DFT results

RhNi3 (space group I4/mmm) was studied in PET-OMat-S (machine-learned potential), where its V/N equals 11.7 A^3/atom.